Calculated properties

LAK on r2SCAN geometries predicts that an O atom (neighbours Zn at 1.83 Å (which has 3 O), Ga at 1.84 Å (4 O), In at 2.15 Å (6 O); 3.07 Å from the defect) at an O vacancy (charge +2; the missing O was bonded to 1 Ga and 3 Zn; nearest metals Ga at 2.3 Å, Zn at 2.6 Å, Zn at 3.1 Å, Zn at 3.5 Å and Ga at 3.6 Å) in amorphous InGaZnO4 of low density (5.53 g/cm³) (remark: such values missed their lab check; a learned potential made the glass) has a NQCC C_Q for ¹⁷O of 3.60 MHz and an electric field gradient asymmetry parameter of 0.66. HISS predicts that H interstitial near the m-HfO2(001)/a-SiO2 interface (0.5 Å into the amorphous SiO2 from interface 1, bonded to 1 O at charge +1, bonded to 2 Hf at charge -1, Fermi level at the VBM of monoclinic HfO2, against H2 molecules) (remark: one site in one model; its depth differs with its charge; not checked against measurements) has a formation energy (q = -1) of 5.48 eV. r2SCAN predicts that a substitutional H on an O site in amorphous gallium zinc oxide (Ga/Zn = 2/1) (charge 0, with H bonded to Ga at 1.62 Å, Ga at 1.75 Å, and 2.53 Å from the nearest O) (remark: a learned potential made the glass) has a H Bader charge of -0.47 e. RPBE//rev-vdW-DF2 gives the reaction Co(CO)3(NO)(g) + Al(CH3)3(g) → CoAl(s) + HCN(g) + 4 CO(g) + 2 H2(g) + CH4(g) (remark: this method missed its lab check, putting depositions too far uphill) an electronic energy of reaction of 2.12 eV, a Gibbs free energy of reaction at 200 °C and 1 bar partial pressure of each gas of -1.94 eV, a Gibbs free energy of reaction at 300 °C and 1 bar partial pressure of each gas of -2.67 eV and a Gibbs free energy of reaction at 400 °C and 1 bar partial pressure of each gas of -3.39 eV. vdW-DF2 predicts that SiMe3(OH) adsorbed on bare Ir(111) (coverage 0.98 per nm², intact) (remark: the same calculation in r2SCAN+rVV10 missed its lab check) has an E_slab+ads − E_slab − E_ads,free of -0.59 eV. rev-vdW-DF2 gives the elementary step SiHF3* + * → SiF3* + H* on Mo(110) (remark: not checked against measurements) a ΔE_r (each adsorbed species calculated separately) of -1.62 eV. r2SCAN-D4/SMD//B3LYP-D4 predicts that the aqueous cleavage of the Si-O bond of Si(C3H7)(OH)2-OSiH3 (a cluster model of a low-k film or a silane's monolayer) by OH⁻ (3 further explicit waters, etchant at 1 mol/L, associative path) (remark: this method missed its lab check) has a relative Gibbs energy of the pre-reactive complex (25 °C, separated reactants as zero) of -14.4 kJ mol⁻¹, a G_rel of the 1st TS (forming Si–O bond, 25 °C, zero at separated reactants) of 46.5 kJ mol⁻¹, a ΔG_IM relative to the sum of the isolated reactants (adduct intermediate, T = 25 °C) of 31.8 kJ mol⁻¹, a relative free energy of TS2 at 25 °C (Si-O cleavage, separated reactants taken as zero) of 39.1 kJ mol⁻¹ and a ΔG_PC relative to isolated reactants (T = 25 °C) of -17.9 kJ mol⁻¹. rev-vdW-DF2 gives Mo(CO)3 adsorbed on Mo/N-terminated β-Mo2N(001) (remark: some starts fell apart, so it may be short-lived) a total net Bader charge summed over the adsorbate atoms of -1.70 e, a work function change upon adsorption at one adsorbate per 1.08 nm² of 0.44 eV and a highest unscaled harmonic adsorbate frequency ω_max of 1593 cm^-1. rev-vdW-DF2 predicts that AlH3(N(CH3)3) adsorbed on Al-terminated Al3Ta(110) precovered with 3.6 N(CH3)2 per nm² (1.4 nm² cell) (remark: this method missed its lab check on clean surfaces; an adsorbed state may be short-lived) has a chemisorption or physisorption energy (negative if bound) of -0.51 eV. r2SCAN ΔSCF on r2SCAN+rVV10 geometries gives a Sn atom (bonded to 2 O and 2 N) of gaseous bis(1-dimethylamino-2-methyl-2-propoxo)tin (Sn(dmamp)2) (isolated molecule) (remark: its calibration, in a metal, may not carry over) a Sn 3d5/2 ionization potential (IP, relative to vacuum, aligned to one experimental line) of 490.70 eV. DD-PBE0 on HSE06 geometries gives a Ga–H defect pair (Ga_{Si}–H_{i}) in alpha-quartz silica [P3221] (charge -1, spin 1/2, about C1 symmetry, nucleus: O with 2 Si at 1.60 Å, 2.89 Å from the atom with the most spin) (remark: this charge is never the stable one) a ¹⁷O isotropic hyperfine coupling constant of -79.0 MHz, a ¹⁷O anisotropic hfi parameter (A∥ − a)/2 of -7.89 MHz, a ¹⁷O NQCC of -5.89 MHz and an atomic spin population (Voronoi partitioning) of 0.096 electrons. ωB97M-V//PBE0-D3(BJ) predicts that the gas-phase reaction ScCl2(SMe) → ScCl2 + SMe (remark: not checked against measurements) has a DH_298 (bond dissociation enthalpy) of 343.4 kJ mol⁻¹, a reaction Gibbs free energy at 298 K and 1 bar of 298 kJ mol⁻¹, a reaction Gibbs free energy at 500 K and 1 bar of 265 kJ mol⁻¹ and a reaction Gibbs free energy at 700 K and 1 bar of 232 kJ mol⁻¹. r2SCAN predicts that N at the coincidence interface of Mo(110) with N-terminated TiN(111) (most stable interstitial site, one solute atom per 0.98 nm², matched at 14:13 surface cells, rotated by 0.8°, TiN strained by 0.2% and -2.7%) (remark: not checked against measurements; an idealized interface, with no sites tried inside the TiN) has an impurity segregation energy, bulk Mo interstitial site as zero (negative = exothermic segregation) of -1.87 eV. r2SCAN+rVV10//rev-vdW-DF2 gives adsorbed Ru(cyclo-CCHCHCHCH) on the (0001) facet of ruthenium (remark: the same calculation in rev-vdW-DF2 missed its lab check) a formation energy relative to Ru(s), CH4(g) and H2(g) of 5.91 eV. transition-state theory on r2SCAN+rVV10 predicts that bis(ethylbenzene)molybdenum adsorbed on a full inhibitor layer of trimethoxy(propyl)silane (bound by Si(nPr)(OMe)3 → SiC5H13O2* + CH2O* + ½ H2; 2.0 per nm²) on bare tungsten(110) (1.48 nm² cell) (remark: not checked against measurements; the reference layer relaxed to a lower form; with estimated vibrations) has an Arrhenius activation energy E_a,des for desorption of the intact molecule, T = 250 °C of 0.76 eV, a log10 of the desorption prefactor of the molecularly adsorbed species in s⁻¹ at 250 °C of 18.4, a log10 of the first-order rate constant for molecular desorption in s⁻¹ at 150 °C of 9.4, a log10 of the first-order rate constant for molecular desorption in s⁻¹ at 250 °C of 11.1 and a log10 of the first-order rate constant for molecular desorption in s⁻¹ at 350 °C of 12.3. ωB97M-V//ωB97X-D3(BJ) gives the gas-phase dissociation BaF2 → BaF + F (remark: not checked against measurements) a BDE at 0 K of 6.11 eV.